| crystal | space group | theory | result |
|---|---|---|---|
| Ti3GeSi5 | C2, No. 5 | r²SCAN | volume 14.3 Å³/atom |
| Ni4Co2Ta3 | I4/mmm, No. 139 | r²SCAN | net magnetic moment 0.00 μB/atom |